Calculated properties

With r²SCAN+rVV10, harmonic, we obtain for Cs$_2$Ag$_2$ZrTe$_4$ in C222, orthorhombic a lowest optical phonon at Γ (negative if imaginary) by r2SCAN of 39 cm⁻¹, a highest phonon at Γ without the LO shift by r2SCAN of 230 cm⁻¹, a lowest phonon among the waves that double the cell (negative if imaginary) by r2SCAN of 23 cm⁻¹, a most imaginary phonon (negative, or 0 if there is none) by r2SCAN of 0 cm⁻¹, a top of the phonon spectrum by r2SCAN of 237 cm⁻¹ and a mean phonon frequency by r2SCAN of 94 cm⁻¹.